Calculated properties

NaZnSb, (100) film, about 9 Å thick | PBEsol | electron affinity χ 3.3 eV
orthorhombic Sr3As4 (010) surface [Fdd2], 8.9 Å thick | HSE06@PBE | electron affinity χ 2.4 eV
tetragonal cadmium chloride [P-4m2], two-dimensional structure, 4L | PBE+D3(BJ) | electron affinity χ 4.7 eV
Bi3SbSe4Te2, sheet | PBE0@PBE | electron affinity χ 4.4 eV
2H-cadmium iodide, two-dimensional structure, 4L | PBE+D3(BJ) | electron affinity χ 3.9 eV
NaBiS2 [R-3m], (11-20) surface, 6.1 Å film | PBEsol | electron affinity χ 4.0 eV
tetragonal ordered NaBr0.5Cl0.5 (110) surface [P4/mmm], 11.5 Å thick | PBE+D3(BJ) | electron affinity χ 1.9 eV
monoclinic HfO2 [P21/c], (001) surface, 10.3 Å film | PBEsol | electron affinity χ 3.3 eV; vs measured: HfO2 (phase not stated): electron affinity = 2.7 eV
ordered Sc0.5In0.5N, (110) surface slab, around 9 Å thick, {100} surface in the parent cubic setting, substitutional Y on the outermost Sc sites | HSEsol | electron affinity χ 3.1 eV
tetragonal ordered Ga0.5Al0.5P (100) surface [P-4m2], 17.3 Å thick | LDA | electron affinity χ 4.7 eV
trigonal Ga2AlN3 (11-20) surface [P3m1], 6.3 Å thick | PBE0@PBE | electron affinity χ 3.2 eV
monoclinic InAlS3 [Cm], two-dimensional structure, 3L | PBE+D3(BJ) (remark: doubtful) | electron affinity χ 5.5 eV
rhombohedral SnBiSbTe4 [R3m], two-dimensional structure, 2L | LDA (remark: doubtful) | electron affinity χ 4.6 eV
GaAl2P3 [P3m1], (11-20) surface, 7.7 Å film | PBEsol | electron affinity χ 4.4 eV
monoclinic Bi5SbSeTe8 [Cm], two-dimensional structure, 1 layer thick | PBE+D3(BJ) | electron affinity χ 4.4 eV
β-TaNO [P21/c], (001) surface, 5.1 Å film | PBEsol | electron affinity χ 5.0 eV